Q: What does SOGGA give for CdSbTe2Cl (C2/m)?
A: The E_f is -0.37 eV/atom.

Q: What does GAM give for Mo₂ZnC (R3m)?
A: The E_f is 0.18 eV/atom.

Task: estimate the PBEsol result for Pt₂ZnPb₂ (P-3m1).
Answer: E_f -0.21 eV/atom

Q: What does mBEEF give for Y₄PSe₂S (P2/m) (remark: doubtful: it includes the strain energy of another functional's geometry)?
A: The E_f is -2.01 eV/atom.

Task: estimate the optPBE-vdW result for CeLi₂In (Fm-3m).
Answer: E_f -0.20 eV/atom

Task: estimate the mBEEF result for PtAuS₂ (P2/m) (remark: doubtful: it includes the strain energy of another functional's geometry).
Answer: E_f -0.20 eV/atom

Q: What does MS2 give for MgGa₂Te₄ (P-42m) (remark: doubtful: it includes the strain energy of another functional's geometry)?
A: The E_f is -0.48 eV/atom.

Q: What does r2SCAN give for ScRhNiSn (F-43m)?
A: The E_f is -0.70 eV/atom.

Q: What does r2SCAN give for CsBrF₂ (R-3m)?
A: The E_f is -1.95 eV/atom.

Task: estimate the MACE-MPA-0 (machine-learned potential) result for NaBi₂TaO₆ (R3) (R3 atomic arrangement with 46% mixed pairs).
Answer: E_f -2.04 eV/atom

Q: What does AM05 give for CaIn₂PbCl₆ (R3)?
A: The E_f is -1.45 eV/atom.

Q: What does r2SCAN give for Al₇Mn₂ (C2/m)?
A: The E_f is -0.17 eV/atom.